First-principles data

crystal, system, functional, remark, result
amorphous Ga-Zn oxide (Ga:Zn = 5:1), "O atom (bonded to 2 Ga and 1 Zn; 2.71 Å from the defect) at an O vacancy holding one H (charge -1; as H on metal; the missing O was bonded to 3 Ga; nearest metals Ga at 1.6 Å, Ga at 2.1 Å, Ga at 2.2 Å, Zn at 3.2 Å and Ga at 3.6 Å)", LAK on r²SCAN geometries, such values missed their lab check; a learned potential made the glass; metals trap two of the electrons, C_Q (e²qQ/h) of ¹⁷O 5.43 MHz
amorphous In-Ga-Zn oxide (In:Ga:Zn = 2:1:3), "O atom (bonded to 2 In and 1 Ga; 2.33 Å from the defect) at interstitial H (charge +1; as a hydroxyl; nearest metals Zn at 2.6 Å, Ga at 2.8 Å, In at 2.8 Å, In at 2.8 Å and Ga at 2.9 Å)", HSE06 on r²SCAN geometries, such values missed their lab check; a learned potential made the glass; includes a lasting rearrangement of the glass, C_Q (e²qQ/h) of ¹⁷O 4.81 MHz
"amorphous mixed oxide of indium, gallium and zinc in the atomic proportions 3:2:1", "O atom (bonded to 2 In and 1 Ga at 1.85 to 2.19 Å), pristine structure from quench run 5", LAK on r²SCAN geometries, such values missed their lab check; a learned potential made the glass, C_Q (e²qQ/h) of ¹⁷O 2.56 MHz
"amorphous mixed oxide of indium, gallium and zinc in the atomic proportions 1:4:1", "O atom (bonded to 3 Ga; 3.41 Å from the defect) at an O vacancy holding one H (charge -1; as H on metal; the missing O was bonded to 3 Ga; nearest metals Ga at 1.7 Å, Ga at 1.7 Å, Ga at 1.7 Å, Ga at 3.5 Å and Ga at 3.7 Å)", LAK on r²SCAN geometries, "such values missed their lab check; a learned potential made the glass; metals trap two of the electrons, and in HSE06 such forms are almost never as stable as charge +1", C_Q (e²qQ/h) of ¹⁷O -4.09 MHz
"amorphous mixed oxide of indium, gallium and zinc in the atomic proportions 2:3:1", "O atom (bonded to 2 In and 1 Ga at 1.87 to 2.11 Å), pristine structure from quench run 6", r²SCAN with semicore states, such values missed their lab check; a learned potential made the glass, C_Q (e²qQ/h) of ¹⁷O 4.35 MHz
a-In-Ga-O (cation ratio In:Ga = 1:1), "O atom (bonded to 2 In and 2 Ga at 1.94 to 2.21 Å) (the higher in coupling of 2 such), pristine structure from quench run 8", r²SCAN with semicore states, such values missed their lab check; a learned potential made the glass, C_Q (e²qQ/h) of ¹⁷O 2.82 MHz
amorphous Ga-Zn oxide (Ga:Zn = 1:1), "O atom (bonded to 3 Ga at 1.86 to 2.09 Å), defect-free, quenched sample 7", LAK on r²SCAN geometries, "such values missed their lab check; a learned potential made the glass; the sign means little, as η is near 1", C_Q (e²qQ/h) of ¹⁷O -3.82 MHz
"amorphous mixed oxide of indium, gallium and zinc in the atomic proportions 1:3:2", "O atom (bonded to 2 In and 1 Ga at 1.78 to 2.13 Å), pristine structure from quench run 8", LAK on r²SCAN geometries, such values missed their lab check; a learned potential made the glass, C_Q (e²qQ/h) of ¹⁷O 5.39 MHz
"amorphous mixed oxide of indium, gallium and zinc in the atomic proportions 3:1:1", "O atom (neighbours In at 2.09 Å (which has 6 O), In at 2.21 Å (5 O), In at 2.22 Å (6 O), Zn at 2.37 Å (5 O); 2.62 Å from the defect) at an O vacancy with one H 2.2 Å away (charge -1; as H on metal; the missing O was bonded to 2 In and 1 Zn; the metals nearest to the vacant site are In at 1.6 Å, Zn at 1.7 Å, In at 2.4 Å, Ga at 3.3 Å and In at 3.5 Å)", LAK on r²SCAN geometries, "such values missed their lab check; a learned potential made the glass; it may ionize in a larger cell; metals trap two of the electrons, and in HSE06 such forms are almost never as stable as charge +1; the sign means little, as η is near 1", C_Q (e²qQ/h) of ¹⁷O -3.17 MHz; electric field gradient asymmetry parameter 0.92
a-In-Zn-O (cation ratio In:Zn = 1:5), "O atom (bonded to 4 Zn; 2.54 Å from the defect) at an O vacancy holding two H (charge 0; as two H on metals; the missing O was bonded to 4 Zn; nearest metals Zn at 1.7 Å, Zn at 2.0 Å, Zn at 2.1 Å, Zn at 2.6 Å and In at 3.1 Å)", HSE06 on r²SCAN geometries, "such values missed their lab check; a learned potential made the glass; the sign means little, as η is near 1", C_Q (e²qQ/h) of ¹⁷O -1.00 MHz
a-In-Ga-O (cation ratio In:Ga = 1:2), "O atom (bonded to 1 In and 2 Ga; 3.28 Å from the defect) at an O vacancy holding one H (charge +1; as H on metal; the missing O was bonded to 3 In and 1 Ga; nearest metals Ga at 1.9 Å, In at 2.1 Å, In at 2.3 Å, In at 2.7 Å and In at 3.6 Å)", r2SCAN, such values missed their lab check; a learned potential made the glass, C_Q (e²qQ/h) of ¹⁷O 4.23 MHz; electric field gradient asymmetry parameter 0.35
amorphous In-Ga oxide (In:Ga = 2:1), "O atom (bonded to 3 In and 1 Ga at 2.10 to 2.24 Å), defect-free, quenched sample 5", LAK on r²SCAN geometries, such values missed their lab check; a learned potential made the glass, C_Q (e²qQ/h) of ¹⁷O 2.55 MHz
"amorphous mixed oxide of indium, gallium and zinc in the atomic proportions 1:2:1", "O atom (bonded to 3 Ga and 1 Zn; 3.00 Å from the defect) at an O vacancy holding one H (charge +1; as H on metal; the missing O was bonded to 1 In and 2 Ga; nearest metals Ga at 1.8 Å, In at 2.3 Å, Zn at 2.8 Å, Zn at 2.8 Å and Zn at 3.1 Å)", HSE06 on r²SCAN geometries, such values missed their lab check; a learned potential made the glass, C_Q (e²qQ/h) of ¹⁷O 3.61 MHz
amorphous Ga-Zn oxide (Ga:Zn = 2:1), "O atom (bonded to 3 Ga at 1.87 to 1.88 Å), defect-free, quenched sample 3", LAK on r²SCAN geometries, such values missed their lab check; a learned potential made the glass, C_Q (e²qQ/h) of ¹⁷O 4.75 MHz
a-In-Zn-O (cation ratio In:Zn = 5:1), "O atom (bonded to 4 In at 2.12 to 2.39 Å), pristine structure from quench run 3", LAK on r²SCAN geometries, "such values missed their lab check; a learned potential made the glass; the sign means little, as η is near 1", C_Q (e²qQ/h) of ¹⁷O -2.58 MHz
amorphous InGaZnO4, "O atom (bonded to 1 In, 1 Ga and 1 Zn; to 1 In, 1 Ga and 2 Zn without the defect; 3.23 Å from the defect) at an O vacancy with one H 2.7 Å away (charge -1; as H on metal; the missing O was bonded to 1 In and 2 Zn; the metals nearest to the vacant site are Zn at 1.2 Å, Zn at 1.8 Å, In at 2.3 Å, Ga at 2.9 Å and Ga at 2.9 Å)", LAK on r²SCAN geometries, "such values missed their lab check; a learned potential made the glass; metals trap two of the electrons, and in HSE06 such forms are almost never as stable as charge +1", C_Q (e²qQ/h) of ¹⁷O 4.23 MHz